Simulation summary

Within r2SCAN+rVV10, Rb5PtAs2 in P63/mmc is found to have a rubidium 4p occupation number per atom of 6.0, a barycentre of the filled part of the Rb 4p band referenced to the Fermi energy of -12.79 eV, a platinum 5d occupation number per atom of 9.2, a barycentre of the filled part of the Pt 5d band referenced to the Fermi energy of -2.51 eV, an arsenic 4s occupation number per atom of 1.8 and a barycentre of the filled part of the As 4s band referenced to the Fermi energy of -9.97 eV.

Within r²SCAN, Gd2ThMg in P4/mmm is found to have a gadolinium 5d occupation number per atom of 2.3, a barycentre of the filled part of the Gd 5d band referenced to the Fermi energy of -1.21 eV, a gadolinium 4f occupation number per atom of 7.0, a barycentre of the filled part of the Gd 4f band referenced to the Fermi energy of -5.41 eV, a thorium 6d occupation number per atom of 3.1 and a barycentre of the filled part of the Th 6d band referenced to the Fermi energy of -1.29 eV.

La3Mg in Pm-3m was studied in r²SCAN, where its lanthanum 5d occupation number per atom equals 2.5, its barycentre of the filled part of the La 5d band referenced to the Fermi energy equals -0.83 eV, its lanthanum 4f occupation number per atom equals 0.1 and its barycentre of the filled part of the La 4f band referenced to the Fermi energy equals -0.57 eV.

Within r²SCAN, Zr6PdIn in I4/mmm is found to have a zirconium 4d occupation number per atom of 3.1, a barycentre of the filled part of the Zr 4d band referenced to the Fermi energy of -1.50 eV, a palladium 4d occupation number per atom of 9.2, a barycentre of the filled part of the Pd 4d band referenced to the Fermi energy of -3.29 eV, an indium 5s occupation number per atom of 1.2 and a barycentre of the filled part of the In 5s band referenced to the Fermi energy of -6.17 eV.

K2CdZn2S4 in C2/m was studied in r²SCAN, where its sulfur 3p occupation number per atom equals 5.3 and its mean energy of the filled sulfur 3p states measured from the valence band edge equals -2.23 eV.

Within r²SCAN, SrNi5Ge3 in Cmcm is found to have a nickel 3d occupation number per atom of 8.9, a barycentre of the filled part of the Ni 3d band referenced to the Fermi energy of -2.02 eV, a germanium 4s occupation number per atom of 1.5, a barycentre of the filled part of the Ge 4s band referenced to the Fermi energy of -9.31 eV, a germanium 4p occupation number per atom of 3.3 and a barycentre of the filled part of the Ge 4p band referenced to the Fermi energy of -3.66 eV.

Within r2SCAN+U, Li4PbFeO6 in C2 is found to have an oxygen 2p occupation number per atom of 5.1 and a mean energy of the filled oxygen 2p states measured from the valence band edge of -2.53 eV.

Pd2InGa in P21 was studied in r²SCAN, where its palladium 4d occupation number per atom equals 9.3, its barycentre of the filled part of the Pd 4d band referenced to the Fermi energy equals -3.22 eV, its indium 5s occupation number per atom equals 1.0, its barycentre of the filled part of the In 5s band referenced to the Fermi energy equals -6.16 eV, its indium 5p occupation number per atom equals 2.0 and its barycentre of the filled part of the In 5p band referenced to the Fermi energy equals -3.77 eV.

W3MoTe2Se6 in P3m1 was studied in r2SCAN+rVV10, where its tellurium 5p occupation number per atom equals 4.1, its mean energy of the filled tellurium 5p states measured from the valence band edge equals -3.34 eV, its selenium 4p occupation number per atom equals 4.2 and its mean energy of the filled selenium 4p states measured from the valence band edge equals -3.93 eV.

Within r²SCAN, CoNi3P2 in Ibam is found to have a cobalt 3d occupation number per atom of 8.0, a barycentre of the filled part of the Co 3d band referenced to the Fermi energy of -2.69 eV, a nickel 3d occupation number per atom of 8.8, a barycentre of the filled part of the Ni 3d band referenced to the Fermi energy of -2.61 eV, a phosphorus 3p occupation number per atom of 3.8 and a barycentre of the filled part of the P 3p band referenced to the Fermi energy of -5.97 eV.

NaMg4As3 in R-3m was studied in r²SCAN, where its arsenic 4s occupation number per atom equals 1.8, its mean energy of the filled arsenic 4s states measured from the valence band edge equals -10.00 eV, its arsenic 4p occupation number per atom equals 5.0 and its mean energy of the filled arsenic 4p states measured from the valence band edge equals -1.83 eV.

Within r²SCAN, TbReB4 in Pbam is found to have a terbium 5d occupation number per atom of 2.1, a barycentre of the filled part of the Tb 5d band referenced to the Fermi energy of -4.35 eV, a rhenium 5d occupation number per atom of 5.7, a barycentre of the filled part of the Re 5d band referenced to the Fermi energy of -3.71 eV, a boron 2p occupation number per atom of 2.5 and a barycentre of the filled part of the B 2p band referenced to the Fermi energy of -5.03 eV.

NaFe(SeO3)2 in Pnma was studied in r2SCAN+U, where its iron 3d occupation number per atom equals 5.6, its mean energy of the filled iron 3d states measured from the valence band edge equals -5.86 eV, its selenium 4p occupation number per atom equals 2.1, its mean energy of the filled selenium 4p states measured from the valence band edge equals -4.89 eV, its oxygen 2p occupation number per atom equals 5.0 and its mean energy of the filled oxygen 2p states measured from the valence band edge equals -2.77 eV.

Nb6MoRu5 in Immm was studied in r²SCAN, where its niobium 4d occupation number per atom equals 4.0, its barycentre of the filled part of the Nb 4d band referenced to the Fermi energy equals -3.32 eV, its molybdenum 4d occupation number per atom equals 5.4, its barycentre of the filled part of the Mo 4d band referenced to the Fermi energy equals -2.84 eV, its ruthenium 4d occupation number per atom equals 7.2 and its barycentre of the filled part of the Ru 4d band referenced to the Fermi energy equals -3.43 eV.

Within r²SCAN, Rh2(SeO3)3 in P63/m is found to have a rhodium 4d occupation number per atom of 7.2, a mean energy of the filled rhodium 4d states measured from the valence band edge of -2.06 eV, a selenium 4p occupation number per atom of 2.1, a mean energy of the filled selenium 4p states measured from the valence band edge of -5.78 eV, an oxygen 2p occupation number per atom of 4.7 and a mean energy of the filled oxygen 2p states measured from the valence band edge of -4.05 eV.

MgPt2P in Pnma was studied in r²SCAN, where its platinum 5d occupation number per atom equals 9.0, its barycentre of the filled part of the Pt 5d band referenced to the Fermi energy equals -3.87 eV, its phosphorus 3p occupation number per atom equals 3.8 and its barycentre of the filled part of the P 3p band referenced to the Fermi energy equals -5.50 eV.